[PBEsol] YGa3InN5 (yttrium gallium indium nitride) (Imm2) (remark: doubtful): hole mass (harmonic mean over directions) = 0.536 m_e
[r2SCAN] Ti2Si3C5 (R3m), [1-100] axis strained by +1.6%, remaining dimensions unchanged: hole mass (harmonic mean over directions) = 0.726 m_e, energy relative to the unstrained cell = 3.347 meV/atom, uniaxial stress, positive in tension = 5.967 GPa
[rVV10] ordered Hf0.5Ti0.5NF (P-4m2): hole mass (harmonic mean over directions) = 1.130 m_e
[PBE] BaPbZr2O6 (barium lead zirconium oxide) (Pmm2) (remark: doubtful): hole mass (harmonic mean over directions) = 1.661 m_e
[PBEsol] Ga2AlPAs2 (P3m1): hole mass (harmonic mean over directions) = 0.142 m_e
[LDA] YScGaN3 (yttrium scandium gallium nitride) (P3m1): hole mass (harmonic mean over directions) = 0.670 m_e, shear modulus (Hill average) = 88.78 GPa, Young's modulus (Hill average) = 233.3 GPa, elastic constant C11 = 367.7 GPa, elastic constant C12 = 150.3 GPa
[mBJ] MgZnO2 (R-3m), -1% biaxial strain in the (0001) plane: hole mass (harmonic mean over directions) = 1.481 m_e
[PBEsol] ordered Sn0.5Si0.5C (R3m): hole mass (harmonic mean over directions) = 0.402 m_e, shear modulus (Hill average) = 117.1 GPa, Young's modulus (Hill average) = 285.5 GPa, elastic constant C11 = 342.5 GPa, elastic constant C12 = 88.78 GPa
[RPBE] CdZn2Ca3S3Se3 (P31m) (remark: doubtful): hole mass (harmonic mean over directions) = 0.389 m_e
[optB88-vdW] Sr2TiSnO6 (strontium titanium tin oxide) (I4/m) (remark: doubtful): hole mass (harmonic mean over directions) = 1.849 m_e
[r2SCAN] ordered In0.75Al0.25N (Cm): hole mass (harmonic mean over directions) = 0.293 m_e
[r2SCAN] CsKGe2Br6 (Pm), -1% uniaxial strain along [100] (remark: doubtful): hole mass (harmonic mean over directions) = 2.390 m_e
[optB88-vdW] ordered W0.5Mo0.5S0.75Te1.25 (Pm), +1.5% strain applied along the [100] axis: hole mass (harmonic mean over directions) = 1.634 m_e, energy relative to the unstrained cell = 2.154 meV/atom, uniaxial stress, positive in tension = 1.883 GPa
[rSCAN] ordered Zr0.5Ti0.5O2 (P-4m2) (remark: doubtful): hole mass (harmonic mean over directions) = 1.291 m_e
[PBEsol] Sn2TiSiO8 (P3m1) (remark: doubtful): hole mass (harmonic mean over directions) = 3.106 m_e
[rSCAN] Ge3Si3N8 (R-3m): hole mass (harmonic mean over directions) = 0.820 m_e